Computed values

[PBE] Ga3As2Sb in P3m1, trigonal: lattice parameter a = 4.188 Å, unit cell dimension c = 10.26 Å, ρ = 5.125 g/cm³, mean nearest-neighbour distance = 2.526 Å, smallest interatomic separation = 2.494 Å
[PBEsol] In4AlP3As2 in Cm, Se substituting for P (next to 4 In), 1 in 9: lattice parameter a = 7.274 Å, lattice parameter b = 4.191 Å, unit cell dimension c = 17.15 Å, average distance from the impurity site to the 4 nearest atoms = 2.715 Å, ΔV/V (per-atom volumes) = 1.995 %
[rev-vdW-DF2] GeSb2Se2Te2 in R3m, rhombohedral: lattice parameter a = 4.161 Å, unit cell dimension c = 39.97 Å
[r2SCAN] PaN in Fm-3m, Y substituting for Pa, 1 in 27: lattice parameter a = 4.941 Å, average distance from the impurity site to the 6 nearest atoms = 2.463 Å, ΔV/V (per-atom volumes) = -0.237 %
[r²SCAN+rVV10] NbWSSe3 in Pmm2, orthorhombic, Ta_Nb center (next to 4 S and 2 Se), 1 in 4: lattice parameter a = 3.352 Å, lattice parameter b = 12.81 Å, unit cell dimension c = 5.807 Å, average distance from the impurity site to the 6 nearest atoms = 2.505 Å, ΔV/V (per-atom volumes) = -0.051 %
[PBE+D3(BJ)] ordered Ta0.75Nb0.25Se2 in P-6m2, hexagonal, I_Se center (site 3 of 4), 12.5% I: lattice parameter a = 3.455 Å, unit cell dimension c = 25.02 Å, average distance from the impurity site to the 3 nearest atoms = 2.809 Å, ΔV/V (per-atom volumes) = 4.043 %
[PBEsol] ordered ZnS0.5Te0.5 in R3m, rhombohedral, Bi_Te center, 1 in 7: lattice parameter a = 4.021 Å, unit cell dimension c = 20.08 Å, average distance from the impurity site to the 4 nearest atoms = 2.596 Å, ΔV/V (per-atom volumes) = 0.224 %
[r2SCAN] SiGe in R3m, P substituting for Ge (site 2 of 7), 4.76% P: lattice parameter a = 3.922 Å, unit cell dimension c = 66.90 Å, average distance from the impurity site to the 4 nearest atoms = 2.361 Å, ΔV/V (per-atom volumes) = -0.664 %